LaPdCuZn [R3m] / DFT-r2SCAN / unit-cell edge length a 4.359 Å / c 14.62 Å / D_calc 7.752 g/cm^3 / mean nearest-neighbor separation 2.667 Å / shortest Cu–neighbor distance in the first coordination shell 2.564 Å / maximum first-shell Cu–neighbour separation r_max 3.164 Å